Computed values

optB86b-vdW run on ordered CdS₀.₅Se₀.₅ (R3m, no. 160), biaxially strained by -1.5% in the (0001) plane finished: computed smallest direct gap = 0.544 eV
optB88-vdW run on Ca1 Cd4 Se4 Te1 (Cm, no. 8) finished: formation energy from the elements = -0.79 eV/atom
PET-OMat-S (machine-learned potential) run on Ca1 Y1 Zn4 (F4̄3m, no. 216) finished: volume = 19.7 Å3/atom
HSE06 run on Ni1 Pt7 (Fm3̄m, no. 225) (remark: without LO-TO splitting) finished: highest-frequency Γ mode without LO–TO splitting = 207 cm^-1
SevenNet-l3i5 (machine-learned potential) run on Cu1 O1 Ti2 Zr1 (I4/mcm, no. 140) (remark: without LO-TO splitting) finished: highest-frequency Γ mode without LO–TO splitting = 441 cm^-1
r2SCAN run on Hf1 Te1 (I4₁md, no. 109), +4.5% [110]/[001] shear strain finished: computed E_g = 0.00 eV
PBEsol run on ZrNb3Al2C2 (P3m1) finished: lowest zone-center optical phonon frequency (negative if imaginary) = 79.99 cm^-1, phonon contribution to the basal-plane electrical resistivity at room temperature = 22.07 micro-ohm cm, phonon-limited electrical resistivity ρ_c at room temperature = 68.33 micro-ohm cm, λ_e-ph = 0.370, electronic MFP λ_e (T = 300 K) = 6.620 nm
MS-PBEl run on LaAg2Al3 (P6/mmm), on the lattice of LaPd2Al3 finished: density of electronic states g(E) within roughly 0.2 eV on either side of the Fermi level = 0.263 states/eV per atom
OFR2 run on Ca1 In1 Pt2 Ti1 (I4̄m2, no. 119) finished: density of electronic states g(E) within roughly 0.2 eV on either side of the Fermi level = 0.907 states/eV per atom
rev-vdW-DF2 run on Ga1 I5 Na4 (C2/m, no. 12) finished: computed E_g = 3.13 eV
SevenNet-0 (machine-learned potential) run on Ir1 Ni1 Sn1 Ti1 (I4̄m2, no. 119) finished: volume = 15.3 Å3/atom
HSE06 run on Ca1 Lu1 S2 (P4/mmm, no. 123) finished: computed E_g = 0.00 eV